DFT results

Calculations on chromium nickel phosphide (Cr2Ni12P7) (P-6, No. 174) with GGA-PBE yield an enthalpy of formation of -0.48 eV atom⁻¹.